DFT results

* amorphous In-Ga-Zn oxide (In:Ga:Zn = 1:4:1), O atom (bonded to 2 Ga and 1 Zn; 3.09 Å from the defect) at an O vacancy holding two H (charge 0; as two H on metals; the missing O was bonded to 1 In, 1 Ga and 2 Zn; nearest metals Zn at 1.9 Å, Zn at 2.0 Å, In at 2.2 Å, Ga at 2.3 Å and Ga at 3.6 Å): r²SCAN (remark: such values missed their lab check; a learned potential made the glass; includes a lasting rearrangement of the glass) ¹⁷O QCC (C_Q) 3.77 MHz, η<sub>Q</sub> 0.67
* amorphous-phase Ni<sub>72</sub>Al<sub>18</sub>O<sub>10</sub>, melt-quench structure, spins initialised parallel: GGA-PBEsol (remark: its elements have begun to separate, so it may depend on the cell's size; a learned potential made the glass) shortest O–O distance 2.38 angstrom, shortest O–Al distance 1.76 angstrom, shortest O–Ni distance 1.84 angstrom, shortest Al–Al distance 2.64 angstrom, shortest Al–Ni distance 2.27 angstrom, shortest Ni–Ni distance 2.21 angstrom
* ZB gallium(III) arsenide, B<sub>Ga</sub>–Zn<sub>Ga</sub> complex, charge -1, atom: Zn with 4 As at 2.44 to 2.47 Å, part of the defect: r²SCAN ΔSCF (remark: such values missed their lab check, which had only other elements; one k-point can split like atoms by about 0.3 eV) Zn 2p core-level shift with respect to Zn_Ga in the -1 charge state 0.03 eV, Zn 2p BE shift due to initial-state effects, relative to the Zn-on-Ga defect at q = -1 0.02 eV, final-state contribution to the Zn 2p core-level shift relative to Zn on the Ga site in charge state -1 0.01 eV
* nickel monosilicide (#62), V randomly substituted for Ni, 12.0 defects per 100 total sites or 24% of Ni sites, initial moments parallel, no phonons, isotropic average, spin-up and spin-down conductivities summed: LDA + Kubo-Greenwood on PBEsol geometries (remark: spin mixing could raise it; a cell changed shape, which a film might not allow) ρ<sub>res</sub> 203 μΩ cm, ρ<sub>res</sub>/c (c = defect concentration) 17 μΩ cm per % of sites